| crystal | symmetry | case | functional | remark | result |
|---|---|---|---|---|---|
| NiZnSn8 | C222 | (100) surface, 12.9 Å film | DFT (PBE) | - | density of states within about 0.2 eV of the Fermi level 0.508 states/eV per atom |
| Sc2BC2 | - | (110)-oriented slab, film thickness ~9 Å | DFT (PBE) | - | density of states within about 0.2 eV of the Fermi level 0.316 states/eV per atom |
| tetragonal Ce2BiO2 | I4/mmm | (101)-oriented surface, film thickness 7.6 Å | DFT (PBEsol) | doubtful | density of states within about 0.2 eV of the Fermi level 2.105 states/eV per atom; spin polarisation near the Fermi level 91.51 % |
| tetragonal LaFe2P2 | I4/mmm | - | DFT (PBE) | - | density of states within about 0.2 eV of the Fermi level 0.697 states/eV per atom |
| hexagonal NiCo2SiGe | P-6m2 | (11-20)-oriented surface, film thickness 3.8 Å | vdW-DF | - | density of states within about 0.2 eV of the Fermi level 1.008 states/eV per atom |
| Al | - | (0001)-oriented slab, film thickness ~7 Å | DFT (PBE) | - | density of states within about 0.2 eV of the Fermi level 0.378 states/eV per atom |
| Cu3Zn | R-3m | (11-20) surface, 5.1 Å film | DFT-LDA | - | density of states within about 0.2 eV of the Fermi level 0.384 states/eV per atom |
| rock-salt TiN | - | (001)-oriented surface, film thickness 10.4 Å | DFT (r2SCAN) | - | density of states within about 0.2 eV of the Fermi level 0.393 states/eV per atom |
| tetragonal V3B2 | P4/mbm | (100)-oriented surface, film thickness 5.7 Å | DFT-LDA | - | density of states within about 0.2 eV of the Fermi level 0.948 states/eV per atom |
| Ti3Pb | - | (0001)-oriented slab, thickness ~10 Å, Sn replacing the outermost Pb atoms | DFT-LDA | - | density of states within about 0.2 eV of the Fermi level 1.516 states/eV per atom; spin polarisation near the Fermi level -2.41 %; largest spin moment on one atom 0.216 μB |
| half-Heusler MgCuSn | - | - | DFT-LDA | - | density of states within about 0.2 eV of the Fermi level 0.334 states/eV per atom; mean Fermi velocity 10.27 10⁵ m/s |
| hexagonal Cu3Sn | P6_3/mmc | (0001)-oriented surface, film thickness 4.3 Å | DFT (PBE) | - | density of states within about 0.2 eV of the Fermi level 0.499 states/eV per atom |
| ZrTiSe3Te | Pm | - | PBE+D3(BJ) | - | density of states within about 0.2 eV of the Fermi level 0.299 states/eV per atom |
| cubic YPdGe | F-43m | (110)-oriented surface, film thickness 4.5 Å | DFT (r2SCAN) | - | density of states within about 0.2 eV of the Fermi level 0.824 states/eV per atom |
| orthorhombic PtNiSi2 | Pmn2_1 | (100)-oriented surface, film thickness 3.5 Å | DFT (PBEsol) | - | density of states within about 0.2 eV of the Fermi level 0.554 states/eV per atom |
| monoclinic Ru2Cu3Al5 | C2/m | (100)-oriented surface, film thickness 18.2 Å | DFT (r2SCAN) | - | density of states within about 0.2 eV of the Fermi level 0.408 states/eV per atom |
| orthorhombic Ni2Cu3 | Immm | (001)-oriented surface, film thickness 6.2 Å | optB88-vdW | doubtful | density of states within about 0.2 eV of the Fermi level 0.972 states/eV per atom |
| C40 NbSi2 | P6422 | - | vdW-DF-C09 | - | density of states within about 0.2 eV of the Fermi level 0.378 states/eV per atom |
| hexagonal NbZrN2 | P-6m2 | (11-20)-oriented surface, film thickness 6.1 Å | DFT (PBEsol) | - | density of states within about 0.2 eV of the Fermi level 0.535 states/eV per atom |
| CrB-type CaSi | - | (001)-oriented surface, film thickness 7.7 Å | DFT (PBEsol) | - | density of states within about 0.2 eV of the Fermi level 0.495 states/eV per atom |
| HfTa2Si6 | - | (001)-oriented slab, t_film ≈ 13 Å, surface ∥ parent {0001}_hex | DFT (PBE) | doubtful | density of states within about 0.2 eV of the Fermi level 0.442 states/eV per atom |
| fcc Ru | - | - | optB88-vdW | - | density of states within about 0.2 eV of the Fermi level 1.063 states/eV per atom; mean Fermi velocity 7.006 10⁵ m/s |
| tetragonal LaNi2B2C | I4/mmm | (100)-oriented surface, film thickness 7.5 Å | WC | - | density of states within about 0.2 eV of the Fermi level 0.365 states/eV per atom |
| CdI2-type NiTe2 | - | (10-10)-oriented surface, film thickness 6.7 Å | r2SCAN+rVV10 | doubtful | density of states within about 0.2 eV of the Fermi level 0.402 states/eV per atom |